Pb2HgSe3 (P-3m1), at 6 GPa / MACE-MPA-0 (machine-learned potential) / volume: 25.4 Å3/atom